First-principles data

BaZn2Si (R3m) by r²SCAN => elastic modulus C13 22.44 GPa, elastic modulus C33 79.31 GPa, elastic modulus C44 32.23 GPa, Poisson's ratio (Hill) 0.241, longitudinal wave velocity of the polycrystalline aggregate 4.101 km s⁻¹, transverse elastic wave velocity in the polycrystal 2.395 km s⁻¹
CdHgZnTe3 (P3m1) by MACE-MPA-0 (machine-learned potential) => compression modulus 37 GPa
Pb2Ta (Fddd) by OFR2 => D(E) averaged from about 0.4 eV below to about 0.4 eV above E_F 0.543 states/eV per atom
Cu12Ga3Ge (Fmm2), -0.5% biaxial strain in the (100) plane by GGA-PBEsol => volume per atom 12 Å^3/atom
CoW4P (P4/mcc) by r²SCAN => volume per atom 14 Å^3/atom
AgKO2 (Pmmm), biaxial ε_∥ = -3%, (001) plane by HSE => theoretical energy gap 2.4 eV
VTi2SSe5 (P3m1) by PBEsol+DMFT => highest long-lived on-site d-electron moment in the paramagnetic (PM) phase 0.995 μB, largest instantaneous d-shell moment m_inst 2.017 μB, effective mass enhancement 1.861
AlLaSe2 (Cm) by HSE => theoretical energy gap 0.9 eV
C8H20Cl4Se2Sn (P21/c) by DD-RSH-CAM => theoretical energy gap 5.5 eV
TaMoMn (Imma) by MVS => D(E) averaged from about 0.2 eV below to about 0.2 eV above E_F 0.705 states/eV per atom, near-E_F spin polarization 45.64 %, largest on-site spin moment 2.614 μB
Zr2Si (Pnma), +2.4% biaxial (001) strain at constant perpendicular cell length by LDA => D(E) averaged from about 0.4 eV below to about 0.4 eV above E_F 1.007 states/eV per atom
RhPbRbF6 (F-43m) by HSE => ρ_calc 6.164 g cm⁻³, average nearest-neighbor distance ⟨d_NN⟩ 2.170 Å, a-axis length 8.189 Å, average Pb-site bond length (12 nearest neighbors) 2.896 Å